First-principles data

| Crystal | Symmetry | System | Functional | Result |
|---|---|---|---|---|
| Cs$_2$NaScH$_6$ | - | (110)-oriented slab, roughly 9 Å in thickness, outermost H sites occupied by F | HSE06 hybrid DFT | calculated minimum vertical band gap 4.186 eV |
| La2W2O9 | P-1 | Cd substituting for La (site 2 of 2), 1 in 4 | r2SCAN meta-GGA | ΔE$_{sub}$ 9.18 eV |